SrCuF₄ (I4/mcm, tetragonal), (101) facet, terminated by F over Cu, from the bulk band edges
functional: DFT-r2SCAN
electron affinity: 4.89 eV

Sc2S3 (R-3m)
functional: r²SCAN+rVV10
layer electron affinity: 5.04 eV
layer thickness between outermost nuclei: 5.84 Å
layer strain when freed: 0.0 %
layer spacing in the crystal: 9.41 Å
shortest contact between layers: 3.58 Å

fcc Ir (Fm-3m, cubic), single aluminum impurity atom
functional: DFT-r2SCAN
remark: it replaces Ir
heat of solution from its element: -1.66 eV
heat of solution at saturation: 0.41 eV
change of volume: -0.7 Å³ per solute atom
strongest binding with a neighbouring vacancy: -0.17 eV

Nb3B4 (Immm), dilute S solute
functional: DFT-r2SCAN
remark: it replaces B; with a chemical potential of -0.75 eV for the replaced atom
heat of solution from its element: 2.46 eV